1. amorphous InGaZnO4 (a-InGaZnO4), O atom (bonded to 1 In, 1 Ga and 1 Zn; 2.11 Å from the defect) at an O vacancy (charge +2; the missing O was bonded to 2 In and 2 Zn; nearest metals Zn at 2.2 Å, In at 2.4 Å, In at 2.4 Å, Ga at 3.0 Å and Zn at 3.5 Å): LAK on r²SCAN geometries (remark: such values missed their lab check; a learned potential made the glass; includes a lasting rearrangement of the glass) ¹⁷O quadrupolar coupling constant C_Q 3.18 MHz